K2NiF4-type Ca2SiO4 (I4/mmm), +1% biaxial strain in the (110) plane by PBEsol (remark: doubtful) -> hole effective mass (harmonic mean over directions) 1.068 m₀
ordered Ba0.5Sr0.5Sb2O6 (P2/m) by MACE-MPA-0+D3(BJ) (machine-learned potential) -> E_form -2.16 eV/atom
SbAsN2, 2D slab, +1.5% equibiaxial in-plane strain by LAK -> valence band maximum below the vacuum level 5.08 eV
Cd3SeTe2 (P3m1), [1-100] axis strained uniaxially by +0.5% by PET-MAD-S 1.6 (machine-learned potential) -> total energy per atom referenced to zero strain 0.068 meV/atom, σ_uniaxial (tensile > 0) 0.158 GPa
SnGeO2 (P4/nmm), +2% uniaxial strain along [110] by rev-vdW-DF2 -> mean ε_trans -0.275 %
AlSb (F-43m), -3% uniaxial strain along [111] by PBE -> cell length a 6.198 Å, mass density 4.154 g/cm^3, average distance from each atom to its closest neighbor 2.659 Å, smallest first-neighbour distance of antimony 2.659 Å, d_max from Sb to its first coordination shell 2.692 Å, mean ε_trans 0.656 %; vs expt.: unstrained AlSb (sphalerite, F-43m): a = 6.136 Å (298 K), density = 4.218 g/cm³
Ga3TeSeS, 2D slab by r²SCAN -> theoretical VBM–CBM gap 2.18 eV
Sr2HfSnO6 (P4/m) by LDA -> hole effective mass (harmonic mean over directions) 1.103 m₀